Calculated properties

Within HSE06 on r²SCAN geometries, wurtzite CdS (P63mc) with Cl on 2.78% of the S sites (5.5×10²⁰ cm⁻³) (periodic array of neutral dopants, at the undoped r2SCAN+rVV10 lattice, no spin-orbit coupling) (remark: this method missed its lab check) is found to have a computed band gap change of the undoped host at the same electron concentration in a jellium background of -0.070 eV, an optical bandgap increase of the undoped host with as many excess electrons in a homogeneous neutralizing background of 1.053 eV, a conductivity effective mass of the undoped host with an equal electron concentration in jellium of 0.354 m_e and an unscreened ω<sub>p</sub> of the jellium-compensated pristine host at equal electron concentration of 1.47 eV.
Mg-doped InAlP<sub>2</sub> (P-4m2, 3.12% of In sites substituted, 3.4×10²⁰ cm⁻³) (ordered alloy, periodic array of neutral dopants, at the undoped r2SCAN lattice, no spin-orbit coupling) was studied in TASK on r²SCAN geometries (remark: the same calculation in HSE06 missed its lab check; the band edge that is followed isn't the host's outermost in this method), where its computed band gap change of the undoped host at the same hole concentration in a jellium background equals 0.016 eV.
Within TASK on r²SCAN geometries, GaP:Mg (F-43m, [Mg] = 1.5×10²¹ cm⁻³, 6.25% of the Ga sublattice) (periodic array of neutral dopants, at the undoped r2SCAN lattice, no spin-orbit coupling) (remark: the same calculation in HSE06 missed its lab check) is found to have a computed band gap change of the undoped host at the same hole concentration in a jellium background of 0.047 eV, a hole effective mass from the plasma frequency (undoped host in jellium, same p) of 0.465 m_e and an unscreened plasmon energy of the undoped host at matched hole density in a homogeneous neutralizing background of 2.14 eV.